DFT results

Crystal  Space group  Case  Functional  Remark  Surface energy [J/m2]  expt.
cesium zinc gallium selenide (Cs7Zn12GaSe16)  No. 1  (-111) face  r2SCAN+rVV10  -  0.4  -
calcium gold antimonide (Ca2AuSb)  No. 225  (111) face  DFT (r2SCAN)  may be polar  0.7  -
Bi3B4Br5(-111) surface  No. 1  -  r2SCAN+rVV10  may be polar  0.2  -
ordered Ba0.5Sr0.5Ge0.5Si1.5(001) surface  No. 62  -  DFT (r2SCAN)  -  0.5  -
NaMo3O2N2  P21/m  (101) surface  DFT-PBEsol  perhaps lowered by a distortion  2.4  -
YCoGeO5  Pbam  (201) surface, no spin  DFT (r2SCAN)  -  1.6  -
In4Se5S  C2/m  (100) surface  DFT (r2SCAN)  -  0.2  -
Mg15TeSe2S12(001) surface  No. 44  -  DFT (r2SCAN)  -  0.4  -
intermetallic Ta2FeRu3Al2(100) surface  No. 115  spin-restricted  DFT (r2SCAN)  may be polar  3.0  -
D019 Zr3Al(30-31) surface  -  -  DFT (r2SCAN)  -  1.8  -
MgB2C2  Pbcm  (102) surface  DFT (r2SCAN)  -  1.6  -
magnesium cadmium telluride (Mg2CdTe3)  No. 9  (13-3) face  r2SCAN+rVV10  -  0.4  -
radium palladium silicide (RaPdSi)  No. 198  (100) face  DFT (r2SCAN)  -  0.8  -
Ni2CuAl  Fm-3m  (210) surface  DFT (r2SCAN)  -  2.3  -
GaB4As5(312) surface  No. 82  -  DFT (r2SCAN)  -  1.2  -
layered LiCoO2(0001) surface  No. 166  spin-restricted  DFT (r2SCAN)  -  1.2  -
zirconium nitride (Zr3N4)  No. 62  (001) face  DFT (r2SCAN)  -  2.0  -
scandium ruthenium arsenide (Sc4Ru7As6)  No. 229  (111) face  DFT (r2SCAN)  -  1.6  -
intermetallic RbIn31(201) surface  No. 139  -  DFT-PBEsol  -  0.4  -
MgAl2O4 spinel(100) surface  -  -  DFT (r2SCAN)  -  1.4  MgAl2O4 (spinel, Fd-3m): mean surface energy 1.8 J/m² (surface enthalpy, derived indirectly, oxide melt solution calorimetry)
TlFe(CO3)(SeO3)  No. 148  (0001) face  r2SCAN+U+rVV10  may be polar  0.6  -
K3W2Si2N8(201) surface  No. 81  -  DFT (r2SCAN)  -  1.1  -
K2HfO3  Immm  (112) surface  r2SCAN+rVV10  -  0.6  -
titanium platinum boride (Ti4Pt2B9)  No. 156  (0001) face  DFT (r2SCAN)  -  1.5  -